[r2SCAN+rVV10] amorphous HfO2 with 6.7 OH groups/nm², N atom (in C12H29N3Ta; bonded to C and Ta) of the adsorbed product of the step O-H* + Ta(NtBu)(NEt2)3 → O-Ta(NtBu)(NEt2)2* + HNEt2, adsorption density 0.84 nm⁻² (remark: one small patch, and a learned potential made the glass; the product may have lower forms): N–C bond length = 1.44 angstrom, N–Ta bond length = 1.77 angstrom, height h above the top non-H atom of the adsorbate-free slab = 0.8 angstrom
[r2SCAN+rVV10] amorphous InGaZnO4 with 6.9 OH groups/nm², N atom (in C6H19N3OTa; bonded to 2 C and Ta, and to Ga of the surface) of the adsorbed product of the step O-Ta(NMe2)4* + H2O → O-Ta(NMe2)3(OH)* + HNMe2 (earlier: Ta(NMe2)5 binds at O-H and loses NMe2 as HNMe2), adsorption density 0.86 nm⁻² (remark: one small patch, and a learned potential made the glass; the surface is metastable, as it has a lower form; the product may have lower forms): N–C bond length = 1.48 angstrom, N–Ta bond length = 2.43 angstrom, N–Ga bond length to the surface = 1.95 angstrom, height h above the top non-H atom of the adsorbate-free slab = 0.8 angstrom
[r2SCAN+rVV10] bare InP(110), N atom (in C6H18N3Ti; bonded to 2 C and Ti; one of 2 alike) of the adsorbed product of the step Ti(NMe2)4 → Ti(NMe2)3* + NMe2*, coverage 0.68 per nm² (remark: the product may have lower forms): N–C bond length = 1.45 angstrom, N–Ti bond length = 1.87 angstrom, height h above the top non-H atom of the adsorbate-free slab = 2.9 angstrom
[r2SCAN+rVV10] clean NiSi(010) slab (Miller indices referred to the Pnma cell with b shortest), N atom (bonded to 2 C and Ta, and to Si of the surface) of intact adsorbed Ta(NtBu)(NEt2)3, adsorption density 0.44 nm⁻² (remark: the thin slab distorts; the surface is metastable, as it has a lower form): N–C bond length = 1.50 angstrom, N–Ta bond length = 2.21 angstrom, N–Si bond length to the surface = 1.93 angstrom, height h above the top non-H atom of the adsorbate-free slab = 2.0 angstrom